Simulation summary

substitutional F on the N site near the interface of Si₃N₄ on the polar faces of GaN, 6.1 Å into the GaN from interface 1, the Ga face, (0001), of GaN against Si3N4 by HISS (remark: one site in one model; shallow levels aren't counted) → equilibrium trap charge state with the Fermi level at Ev of GaN 2 e, lowest-energy charge state with the Fermi level at the GaN CBM 0.00 e
V_O–F complex near the Al₂O₃/GaN(0001) interface, 1.1 Å into the amorphous Al2O3 from interface 1, the Ga face, (0001), of GaN against Al2O3 by TASK (remark: one site in one model; shallow levels aren't counted; includes a wider rearrangement of the stack; its depth differs with its charge) → equilibrium trap charge state with the Fermi level at Ev of GaN 1 e, lowest-energy charge state with the Fermi level at the GaN CBM -1 e
O_i at the SiO₂/GaN interface for both polarities of GaN, 3.0 Å into the GaN from interface 1, the Ga face, (0001), of GaN against SiO2, bonded to 4 Ga at charge +2, bonded to 3 Ga + 1 N at charge 0 by HISS (remark: one site in one model; shallow levels aren't counted; includes a wider rearrangement of the stack; the defect moves or rebonds away from this site) → equilibrium trap charge state with the Fermi level at Ev of GaN 2 e, lowest-energy charge state with the Fermi level at the GaN CBM 0.00 e
V_Ga near the interface of Al₂SiO₅ with the (0001) face of GaN, 1.5 Å into the GaN from interface 2, the N face, (000-1), of GaN against Al2SiO5, at a site bonded to 4 N by TASK (remark: one site in one model; shallow levels aren't counted; the defect moves or rebonds away from this site; includes a wider rearrangement of the stack) → equilibrium trap charge state with the Fermi level at Ev of GaN 3 e, lowest-energy charge state with the Fermi level at the GaN CBM -3 e